| compound | space group | case | theory | a-axis lattice constant [Å] | lattice parameter b [Å] | cell parameter along the c axis [Å] | D_calc [g cm⁻³] | mean nearest-neighbour distance [Å] | minimum first-shell coordination distance d_min of F [Å] |
|---|---|---|---|---|---|---|---|---|---|
| HfF2I2 | Cmmm, no. 65 | +1.6% [100] uniaxial strain | PBE+D3(BJ) | 4.208 | 18.00 | 4.136 | 4.986 | 2.339 | 2.068 |